Simulation summary

Crystal; Symmetry; System; Theory; Result
Rh2MnTa; P4/mmm; -; LDA; "mean density of states in a window of roughly ±0.2 eV centred on E_F 0.807 states/eV per atom; average Fermi velocity 4.427 10⁵ m/s; spin polarization near E_F -27.29 %; maximum local spin moment 2.030 Bohr magnetons"
Al2GaN3; I4/mmm; biaxially strained by -1.6% in the (001) plane; r²SCAN; mean atomic volume 8.5 Å^3/atom
Cu2Nb3; I4/mmm; -; SevenNet-l3i5 (machine-learned potential); E_form 0.03 eV atom⁻¹
Zn2ZrAg; P4/mmm; -; GGA-PBEsol; B_0 114 GPa